First-principles data

At the PET-OMat-S (machine-learned potential) level, TiSi2C3 [P3m1] shows a formation enthalpy of -0.1 eV atom⁻¹. According to GGA-PBE, β-Sn3N4 (uniaxial [0001] strain of +3%) has a V/N of 17 Å3/atom. At the LDA level, TiWHf2O8 [Cmm2, #35] (uniaxial [001] strain of -3.6%) shows a DOS near E_F (about ±0.4 eV) of 0.484 states/eV per atom and a largest local spin magnetic moment μ_spin of 0.002 Bohr magnetons. According to GGA-PBE, orthorhombic BeSiN2 [Pna21, #33] has a calculated band-gap energy of 5.1 eV. According to optB88-vdW, Sn2Fe3V3 [P-6m2, #187] (uniaxial [0001] strain of +4.5%) has a DOS near E_F (about ±0.2 eV) of 0.875 states/eV per atom, a spin polarisation of the electronic states near the Fermi level of 11.19 % and a largest local spin magnetic moment μ_spin of 2.116 Bohr magnetons. According to r²SCAN, BiIn [F-43m, #216] (remark: doubtful) has a DOS near E_F (about ±0.2 eV) of 0.042 states/eV per atom. At the HSE06@PBE level, wurtzite ZnS shows a calculated lowest direct band-gap energy E_dir of 3.229 eV. As measured, it has a band gap of 3.91 eV (2H, 2 K, gap at Gamma). At the GGA-PBEsol level, HfNbN2 [C2] shows a V/N of 11 Å3/atom. At the PET-OMat-S (machine-learned potential) level, TiHf4GeSi2O16 [P-4m2, #115] (remark: without LO-TO splitting) shows a highest optical phonon frequency at Γ of 997 cm⁻¹. At the GGA-PBEsol level, Ti2SiPb [P-6m2] shows a V/N of 19 Å3/atom. According to GGA-PBE, half-Heusler FeTaSb (uniaxial [110] strain of -1.5%) (remark: without LO-TO splitting) has a highest optical phonon frequency at Γ of 275 cm⁻¹. According to WC, GaScYN3 [Imm2, #44] has a harmonic mean of the directional hole effective masses of 0.504 m_0. At the r²SCAN level, HfMoN2 [P4/mmm] (on the lattice of TiMoN2) shows a DOS near E_F (about ±0.2 eV) of 0.539 states/eV per atom and a Fermi-surface average of v_F of 5.840 10⁵ m/s. At the CHGNet 0.3.0 (machine-learned potential) level, a nanosheet of ReMoS4 (isotropic in-plane strain of -0.8%) (remark: without LO-TO splitting) shows a highest optical phonon frequency at Γ of 401 cm⁻¹. According to vdW-DF, Ni2SSe [R-3m, #166] has a bulk modulus B_0 of 108 GPa. At the PET-OMat-S (machine-learned potential) level, zincblende CdSe [F-43m, #216] shows a bulk modulus B_0 of 44 GPa. Experiment gives CdSe (P63mc) a bulk modulus of 55 GPa. At the GGA-PBE level, a nanosheet of SnPbO2 (isotropic in-plane strain of +1%) shows an average nearest-neighbor distance ⟨d_NN⟩ of 2.301 Å, a thickness t measured between outermost atomic centres of 2.359 Å, a d_min(Sn–first shell) of 2.288 Å and a longest Sn–neighbour distance in the first coordination sphere of 2.288 Å. According to GGA-PBE, GaSe [P63/mmc, #194] ((11-20) plane strained biaxially by +1%) has a (11-20) out-of-plane strain of -0.664 %. At the MACE-MPA-0 (machine-learned potential) level, Ti3SiGe4 [P-43m, #215] shows a formation enthalpy of 0.5 eV atom⁻¹. At the RPBE level, InSc2Y9N12 [C2/m, #12] (remark: doubtful) shows an electron band mass of 0.25 m_0. According to vdW-DF-cx, CuMgO2 [P-6m2, #187] has a V/N of 11 Å3/atom. At the SevenNet-l3i5 (machine-learned potential) level, AlTiO3 [R3c, #161] shows a V/N of 10 Å3/atom. At the LAK level, AlSc3N4 [R-3m, #166] (uniaxial [11-20] strain of -0.5%) shows a harmonic mean of the directional hole effective masses of 0.433 m_0. At the rev-vdW-DF2 level, Au4InBi [R3] shows a calculated band-gap energy of 0.0 eV.